With HSE06, we obtain for tetragonal BaSr5Mg2Ag4 intermetallic (I4/mmm, tetragonal) a DOS near E_F (about ±0.4 eV) of 0.720 states/eV per atom and an alloy formation enthalpy from the P4/mmm parent compounds Ba3MgAg2 and Sr3MgAg2 of 2.489 meV per atom.

With r²SCAN, we obtain for Y2GaP (C2/m) a DOS near E_F (about ±0.4 eV) of 0.451 states/eV per atom and a max. Γ phonon freq. (computed cell) of 303.6 cm^-1.

With LDA, we obtain for PtNiTe4 (P2/m) a DOS near E_F (about ±0.4 eV) of 0.498 states/eV per atom.

With r2SCAN+SOC, we obtain for trigonal lutetium zirconium nitride Lu2ZrN3 (P-3m1, trigonal) a DOS near E_F (about ±0.4 eV) of 0.172 states/eV per atom.